First-principles data

Calculations on a neutral Ca-on-Ag antisite (site 1 of 3) in SrCa2Ag9 in C2/m (36-atom cell, from the pure elements) with DFT-PBEsol yield a ΔE_f of 0.87 eV.